First-principles data

Formula	Method	Remark	Re_Mo–V_Mo pair migration barrier along [11̄0] [eV]	Re_Mo–V_Mo pair migration barrier along [111̄] [eV]
intergranular diffusion of rhenium along the Σ3(112)[11̄0] symmetrical tilt boundary of bcc molybdenum	r2SCAN	this method missed its lab check	1.69	1.48